{"compound": "Ba2BiH", "space_group": "P4/nmm, No. 129", "method": "vdW-DF3-opt2", "volume [Å³/atom]": 32.2}
{"compound": "Zr4N2O5", "space_group": "I4cm, No. 108", "method": "r2SCAN+D3(BJ)-ATM", "volume [Å³/atom]": 11.9}
{"compound": "Li7TaO6", "space_group": "R3", "system": "+4.5% shear strain between [11-20] and [1-100]", "method": "DD-r2SCANH", "computed smallest direct gap [eV]": 7.781}
{"compound": "Fe3Ni5", "space_group": "R-3m, No. 166", "system": "at p = 5 GPa", "method": "r²SCAN", "density of states within about 0.2 eV of the Fermi level [states/eV per atom]": 0.795, "spin polarisation near the Fermi level [%]": -65.49, "largest spin moment on one atom [μB]": 2.885}
{"compound": "NaHg2GaS4", "space_group": "Ama2, No. 40", "method": "r²SCAN", "remark": "doubtful: it includes the strain energy of another functional's geometry", "energy relative to the I-42m order [meV/atom]": 37.03}
{"compound": "Ti2Fe2Rh2AlGa", "space_group": "P-4m2, No. 115", "method": "GGA-PBEsol", "bulk modulus [GPa]": 217}
{"compound": "Sn3S4Se2", "system": "two-dimensional structure, under an in-plane biaxial strain of +3%", "method": "DFT-LDA", "ionization potential [eV]": 6.64}
{"compound": "Pb2CdSnS4", "space_group": "P4mm, No. 99", "system": "+1.5% biaxial strain parallel to (001), zero out-of-plane strain", "method": "r²SCAN", "energy relative to the unstrained cell [meV/atom]": 4.489, "mean in-plane stress, positive in tension [GPa]": 1.996}